Computed values

## monoclinic WMo₃S₆Se₂ (#6)
GLLB-SC results
hole mass (harmonic mean over directions): 0.803 m_e

## ZnSnS2 (P4mm)
rev-vdW-DF2 results
density of states within about 0.2 eV of the Fermi level: 0.179 states/eV per atom
mean Fermi velocity: 4.180 10⁵ m/s

## PtSeTe (P3m1), -3.6% biaxial strain in the (10-10) plane
optB88-vdW results
density of states within about 0.2 eV of the Fermi level: 0.352 states/eV per atom
energy relative to the unstrained cell: 18.47 meV/atom
mean in-plane stress, positive in tension: -3.683 GPa

## monoclinic Al₂Ga₂NAs₃ (#6)
vdW-DF-cx results
density of states within about 0.2 eV of the Fermi level: 0.029 states/eV per atom

## orthorhombic Ta₂W₃CN₄ (#38), ε = +1% along [001], all other strain components zero
r2SCAN results
computed band gap: 0.00 eV

## Hg2PbP2 (P-4m2), at 3 GPa
AM05 results
volume: 21.7 Å³ per atom

## rhombohedral CdZnSSe (#160)
MACE-MPA-0+D3(BJ) (machine-learned potential) results
shear modulus (Hill average): 18.39 GPa
Young's modulus (Hill average): 50.02 GPa
elastic constant C11: 88.99 GPa
elastic constant C12: 45.90 GPa
elastic constant C13: 40.12 GPa
elastic constant C33: 107.0 GPa

## Na3CuI4 (R-3m), at 1.5 GPa
MACE-MPA-0 (machine-learned potential) results
volume: 29.5 Å³ per atom

## monoclinic HfGeO₄ (#12)
r2SCAN results
remark: doubtful: it includes the strain energy of another functional's geometry
energy of formation: -2.70 eV per atom

## orthorhombic Na₂NiO₂ (sodium nickel oxide) (#71)
PBEsol results
computed smallest direct gap: 1.049 eV

## trigonal YGa₂N₃ (yttrium gallium nitride) (#164)
PET-OMAD-S (machine-learned potential) results
bulk modulus: 183 GPa

## monoclinic Al₄Te₂SeS (#8)
PET-OMAD-S+D3(BJ) (machine-learned potential) results
energy of formation: -0.46 eV per atom